Simulation summary

1T-HfSe₂ monolayer, free-standing, with one top-side Se point vacancy and one Sr atom / r2SCAN+rVV10 (remark: not checked against measurements; may not be converged; assumes that the spin changes freely) / through-sheet diffusion barrier from above, starting at the landing site: 3.33 eV / bottom-to-top penetration barrier (Eb) from the as-landed adsorbed state: 2.88 eV
Si(100)-(2×1) with the dangling bond of each dimer atom saturated by H, band of the N-C stretch of CH2 bonded to C and N (mixed with the C-C stretch of CH3 bonded to C; the lower in wavenumber of 2 such; one mode per cell) at the reacting site after the step Si-H* + Hf(NEt2)4 → Si-Hf(NEt2)3* + HNEt2, 1.2 nm² surface cell / PBEsol (remark: the product may have lower forms) / ω_harm: 858 cm-1